Calculated properties

formula & space group & case & theory & remark & result \\
\hline
silicon-rich hydrogenated amorphous silicon nitride (SiN:H) with 13% H (modelled as Si52N56H16) & - & reaction Si-Si + H2 → Si-H + H-Si of one molecule with one Si-Si bond, lowest found in a search over such bonds & PBE0-D3(BJ) on r2SCAN+rVV10 geometries & the same calculation in r2SCAN+rVV10 missed its lab check on reaction energies; the glass is a bond-switching model & product-state energy with the free molecule plus empty glass as the zero of energy (negative = more stable) -0.60 eV \\
ZrSi2 & Cmcm, #63 & vacancy-mediated migration of Pd, substitutional on the Si site, bound to V_Si, lattice parameters c < a < b, chemical-potential bounds set by elemental phases or spontaneous vacancies, no competing compounds & RPBE on r2SCAN geometries & the same calculation in r2SCAN missed its lab check; diffusion in real samples may be far faster & Zr-rich activation energy for diffusion via equilibrium vacancies 1.49 eV; Si-rich activation energy for diffusion via equilibrium vacancies 2.31 eV \\
reactant complex of the gas-phase abstraction Ru(cod)(CO)3 + O → Ru(cyclo[CH2CH2CHCHCH2CHCHCH])(CO)3 + OH & - & triplet; cod: 1,5-cyclooctadiene & ωB97X-D3(BJ) & - & r(C–H) of the scissile bond 1.10 Å; C-H Mayer bond order (bond broken by the reaction) 0.92; d(O–H) for the bond formed by the reaction 2.23 Å; Mayer bond order for the oxygen–hydrogen bond established in the course of the reaction 0.00 \\
reaction Co(tmeda)Cl2* → CoCl2* + tmeda* on Si-terminated CoSi2(111) precovered with 5.4 CH3 per nm² & - & 1.49 nm² cell, tmeda: tetramethylethylenediamine & RPBE//rev-vdW-DF2 & the surface itself rearranges; any barrier to entering the layer is left out; DFT didn't follow the whole path & E_TS relative to the gas-phase reactant 1.23 eV \\
a free-standing (111) film of 10 cation layers cut from polar orthorhombic (Pca21) Hf0.5Zr0.5O2 & - & polar axis c, Hf and Zr in alternate planes, with 4 H2O taken up on each face and 1 × (H⁺ taken off on the positive face and H⁺ added on the negative face) per 45 Å² cell & r2SCAN+rVV10 & not checked against measurements & eff. coordination no., cation layer 1 from the positive-polarization side 6.9; eff. coordination no., cation layer 2 from the positive-polarization side 6.8; eff. coordination no., cation layer 3 from the positive-polarization side 6.8; eff. coordination no., cation layer 4 from the positive-polarization side 6.8; eff. coordination no., cation layer 5 from the positive-polarization side 6.8; eff. coordination no., cation layer 6 from the positive-polarization side 6.8 \\
BN & F-43m, #216 & B interstitial (B_{i}), total magnetization (μB): 1 for q = 0, 0 for q = -1 & HSE06 + one-dimensional multiphonon theory & such values missed their lab check badly, and real capture can be far faster & σ_n (direct multiphonon, 300 K, q = 0) 7.4e-19 cm²; σ_n (direct multiphonon, 150 K, q = 0) 1e-18 cm²; σ_n (direct multiphonon, 450 K, q = 0) 6.6e-19 cm²; nonradiative electron capture coefficient at 300 K, direct multiphonon emission, for a center initially in charge state 0 1.4e-11 cm³/s; thermal activation energy of σ_n near 300 K, electron capture at q = 0 -0.01 eV \\
Zr(CH3)F3_ads + H_ads → ZrF3_ads + CH4_ads on the Al-terminated D023-ZrAl3(110) surface & - & - & harmonic transition-state theory on r2SCAN+rVV10//rev-vdW-DF2 & the same calculation in rev-vdW-DF2 missed its lab check on barriers; the saddle is only one stage's, and another may be higher; DFT didn't follow the whole path & log10 of the forward rate constant in site⁻¹ s⁻¹ at 200 °C and unit coverages 3.3; log10 of the forward rate constant in site⁻¹ s⁻¹ at 300 °C and unit coverages 5.1; log10 of the forward rate constant in site⁻¹ s⁻¹ at 400 °C and unit coverages 6.4; lg(k_rev/s⁻¹) at 300 °C, site-normalised, unit coverages 7.7 \\
Ni2Si & Pnma & randomly placed Si vacancies, 12.0 per 100 lattice sites, or 36% of the Si sites, begun with parallel moments & DFT (PBEsol) & the lattice partly rebuilt itself on relaxing; not fully relaxed & g(E_F), electronic density of states per atom at the Fermi level 0.69 states/(eV atom) \\
non-crystalline HfO2 on top of a single MoS2 monolayer & - & S atom (bonded to 3 Mo at 2.35 to 2.36 Å; 3.2 Å from the defect's centre; 1.5 Å into the monolayer MoS2 from the other interface) at an S vacancy (charge 0; 1.5 Å into the monolayer MoS2 from the interface) in a stack & PBEsol ΔSCF on HSE06+D3(BJ) geometries & atoms' shifts narrowly missed their lab check; one small model of the interface & S 2p binding energy shift with respect to the same atom without the defect -0.08 eV; S 2p ΔBE, initial-state part (with defect minus without, same atom) -0.13 eV; final-state relaxation contribution to the S 2p BE shift vs. the same atom with no defect 0.05 eV \\
the aqueous cleavage of the Si-O bond of Si(CH3)(OH)2-OSiH3 (a cluster model of a low-k organosilicate) by acid hydrolysis with H3O⁺ & - & 4 further explicit waters, etchant at 1 mol/L, associative path & ωB97M-V/SMD//B3LYP-D4 & this method missed its lab check; probably too high, as the hydronium must stay beside the bond & in vacuo electronic energy contribution to the free energy of activation at 25 °C -17.7 kJ/mol; continuum solvation contribution to ΔG‡ at 25 °C 38.8 kJ/mol; ΔZPVE term in ΔG‡ (25 °C) 4.5 kJ/mol; thermal enthalpy term ΔH‡_therm of the Gibbs energy of activation at 25 °C -4.1 kJ/mol; entropic barrier −TΔS‡ at 25 °C 61.7 kJ/mol \\
In-Zn-O in the amorphous phase (In:Zn at. ratio 5:1) & - & In atom (neighbours O at 2.05, 2.06, 2.15, 2.15 and 2.24 Å; nearest metal In at 3.20 Å; 2.44 Å from the defect) at an O vacancy (charge +2; the missing O was bonded to 2 In and 2 Zn; nearest metals Zn at 2.3 Å, In at 2.4 Å, In at 2.4 Å, Zn at 2.7 Å and In at 3.8 Å) & HSE06 ΔSCF on r2SCAN geometries & not checked against measurements; a learned potential made the glass; without the cell's charged background, about 0.2 eV higher per unit of positive charge & indium 3d core-level binding energy minus its mean value in the film without defects 0.47 eV \\
amorphous In-Ga-Zn-O (In:Ga:Zn = 3:2:1) & - & O atom (bonded to 2 In and 1 Ga; 2.63 Å from the defect) at an O vacancy with one H 6.8 Å away (charge +1; as H on metal; the missing O was bonded to 2 In, 1 Ga and 1 Zn; the metals nearest to the vacant site are Zn at 1.9 Å, In at 1.9 Å, Ga at 2.3 Å, In at 2.5 Å and In at 3.4 Å) & LAK on r2SCAN geometries & such values missed their lab check; a learned potential made the glass; includes a lasting rearrangement of the glass & ¹⁷O quadrupolar coupling constant C_Q 4.93 MHz \\